* reaction Ru(chd)(CO)3* → Ru(chd)(CO)2* + CO* on Al-terminated RuAl(100) precovered with 6.2 CH3 per nm², 1.61 nm² cell, chd: 1,3-cyclohexadiene: rev-vdW-DF2 (remark: this method missed its lab check on clean surfaces' barriers) forward activation barrier from the adsorbed reactant 1.70 eV, transition-state level on the energy profile, with the gas-phase reactant as zero 1.02 eV, ΔEa,app (covered − clean), with gas-phase reference states 1.94 eV
* clean titanium (0001) surface, ordered monolayer of the phosphonic acid C10H6F17O3P (R-PO(OH)2 → RPO3H* + ½ H2, R = 1H,1H,2H,2H-perfluorodecyl), packing density 2.25 molecules/nm², 1 per supercell: rev-vdW-DF2 (remark: this kind of calculation missed its lab check; r2SCAN+rVV10's magnetism here may be an artefact; such tilts were far too large; without spin, though the layer may be magnetic) angle between the chain axis and the surface normal 57 degrees
* alpha-alumina (R3̄c), complex formed by Mg at the Al position and N at the O position, charge +3, spin 1/2, about C1 symmetry, nucleus: Al with 5 O at 1.73 to 1.92 Å, 2.34 Å from the atom with the most spin: DD-PBE0 on HSE06 geometries (remark: the isotropic part lacks core polarization) ²⁷Al isotropic hyperfine coupling constant -4.30 MHz, b(²⁷Al) = (A∥ − A_iso)/2 1.08 MHz
* decomposition of surface-bound CH₃CH₂OH to surface-bound CH₃CH₂O and H on Ir(111) with 7.8 coadsorbed CO per nm², 1.03 nm² of surface per periodic cell: harmonic transition-state theory on r²SCAN+rVV10//rev-vdW-DF2 (remark: the same calculation in rev-vdW-DF2 missed its lab check on clean surfaces' barriers; the layer rearranges into a higher form than its reference, and a lower one may exist) log10 of the forward rate coefficient in s⁻¹ at 200 °C 6.0, log10 of the forward rate coefficient in s⁻¹ at 300 °C 7.1, log10 of the forward rate coefficient in s⁻¹ at 400 °C 7.9, log10 of the reverse rate constant in s⁻¹ at 300 °C, per site at unit coverages 8.0